Calculated properties

- SnSSe (P3̄m1): PBE+D3(BJ) total density of states (TDOS) at EF 0.441 states/eV per atom
- SnSi₂ (P6/mmm): PBEsol+SOC total density of states (TDOS) at EF 0.601 states/eV per atom
- CuZnAlP₂ (Pmmm), on the lattice of CuZnAlAs2: PBE+D3(BJ) total density of states (TDOS) at EF 0.474 states/eV per atom
- PbSiGe₂ (P3m1), at 4.5 GPa: PW91 total density of states (TDOS) at EF 0.213 states/eV per atom, average Fermi velocity 4.533 10⁵ m/s
- TiTa (Cmmm), -1.6% uniaxial strain along [100]: revPBE total density of states (TDOS) at EF 1.824 states/eV per atom, average Fermi velocity 3.500 10⁵ m/s, energy relative to the unstrained structure 0.948 meV atom⁻¹, uniaxial normal stress (compression negative) -1.118 GPa
- ordered Ta₀.₅Nb₀.₅C (P6̄m2), at 3 GPa: GGA-PBEsol (remark: doubtful) total density of states (TDOS) at EF 0.397 states/eV per atom, average Fermi velocity 4.445 10⁵ m/s
- TiMoAl₆ (P4/mmm): LDA total density of states (TDOS) at EF 0.353 states/eV per atom
- WSi₂ (P6/mmm): GGA-PBEsol total density of states (TDOS) at EF 0.415 states/eV per atom, average Fermi velocity 8.005 10⁵ m/s
- Ta₂NbC₃ (P3̄m1): LDA (remark: doubtful) total density of states (TDOS) at EF 0.299 states/eV per atom
- Mn₄Co₄CN (P4/mmm): r²SCAN total density of states (TDOS) at EF 0.716 states/eV per atom, spin polarization around the Fermi energy 13.39 %, largest local spin magnetic moment μ_spin 2.665 μB
- TiAl₂ (I4/mmm): GGA-PBEsol total density of states (TDOS) at EF 0.501 states/eV per atom, average Fermi velocity 5.204 10⁵ m/s
- GaSe (P6₃/mmc): PBE+D3(BJ) total density of states (TDOS) at EF 0.363 states/eV per atom, average Fermi velocity 7.195 10⁵ m/s, relative energy E_rel (reference: P6̄m2 structure) 254.4 meV atom⁻¹
- MnFePt6 (P4/mmm), +1.5% biaxial strain in the (100) plane: GGA-PBEsol total density of states (TDOS) at EF 0.779 states/eV per atom, largest local spin magnetic moment μ_spin 3.753 μB
- face-centered cubic Ru: LDA total density of states (TDOS) at EF 1.050 states/eV per atom, average Fermi velocity 6.943 10⁵ m/s
- Sn4CuAu3 (P-3m1), -1% biaxial strain in the (0001) plane: GGA-PBE total density of states (TDOS) at EF 0.348 states/eV per atom, energy relative to the unstrained structure 2.212 meV atom⁻¹, mean in-plane stress (negative in compression) -1.422 GPa
- ordered In₀.₅Al₀.₅Sn₂As (P6̄m2): vdW-DF2 (remark: doubtful) total density of states (TDOS) at EF 0.520 states/eV per atom
- YHfZr₃AlN₂ (P3m1): LDA+SOC total density of states (TDOS) at EF 0.639 states/eV per atom
- ordered FeGe₀.₂₅Si₀.₇₅ (R3), +3% biaxial strain in the (0001) plane: GGA-PBE total density of states (TDOS) at EF 0.842 states/eV per atom, spin polarization around the Fermi energy -69.29 %, largest local spin magnetic moment μ_spin 1.129 μB, energy relative to the unstrained structure 22.38 meV atom⁻¹, mean in-plane stress (negative in compression) 10.08 GPa
- Pb₂NbSnO₆ (P4/mmm), at 12 GPa: GGA-PBEsol total density of states (TDOS) at EF 0.592 states/eV per atom
- simple cubic As: GGA-PBE total density of states (TDOS) at EF 0.428 states/eV per atom, elastic tensor component C44 27.00 GPa
- B2NSb (P3m1), +2% biaxial strain in the (0001) plane, other dimensions held: r²SCAN total density of states (TDOS) at EF 0.204 states/eV per atom
- RuNiGa2 (P4/mmm), +4.5% shear strain between [100] and [001]: r²SCAN total density of states (TDOS) at EF 0.303 states/eV per atom, average Fermi velocity 5.976 10⁵ m/s
- HgPb₂Sn (Cm): r²SCAN total density of states (TDOS) at EF 0.498 states/eV per atom, average Fermi velocity 10.25 10⁵ m/s
- TaNbC (P3m1), +3% biaxial strain in the (11-20) plane: GGA-PBE total density of states (TDOS) at EF 0.230 states/eV per atom, energy relative to the unstrained structure 36.34 meV atom⁻¹, mean in-plane stress (negative in compression) 13.29 GPa
- rocksalt CdTe, +1% biaxial strain in the (001) plane: GGA-PBE (remark: doubtful) total density of states (TDOS) at EF 0.526 states/eV per atom
- Fe₃Ir₄In (Pmmm): r²SCAN total density of states (TDOS) at EF 0.659 states/eV per atom, spin polarization around the Fermi energy -75.98 %, largest local spin magnetic moment μ_spin 3.396 μB
- NbMoSe₃S (P3m1), +3% biaxial strain in the (0001) plane: rev-vdW-DF2 total density of states (TDOS) at EF 0.570 states/eV per atom, energy relative to the unstrained structure 23.38 meV atom⁻¹, mean in-plane stress (negative in compression) 5.639 GPa
- GaAlNP (Pmm2), -0.5% uniaxial strain along [100]: GGA-PBE total density of states (TDOS) at EF 0.034 states/eV per atom, energy relative to the unstrained structure 0.241 meV atom⁻¹, uniaxial normal stress (compression negative) -0.938 GPa
- rock-salt SiC (Fm-3m): rev-vdW-DF2 total density of states (TDOS) at EF 0.165 states/eV per atom, average Fermi velocity 4.759 10⁵ m/s
- Al2PBi (R-3m), +2.4% biaxial strain in the (0001) plane: GGA-PBEsol total density of states (TDOS) at EF 0.416 states/eV per atom, average Fermi velocity 9.331 10⁵ m/s, energy relative to the unstrained structure 8.835 meV atom⁻¹, mean in-plane stress (negative in compression) 2.754 GPa
- HfWAl (P6̄m2), on the lattice of TiWAl: WC total density of states (TDOS) at EF 0.373 states/eV per atom, average Fermi velocity 6.799 10⁵ m/s
- InGaNAs (P3m1), +3.6% uniaxial strain along [1-100]: GGA-PBEsol total density of states (TDOS) at EF 0.356 states/eV per atom, energy relative to the unstrained structure 3.271 meV atom⁻¹, uniaxial normal stress (compression negative) 1.112 GPa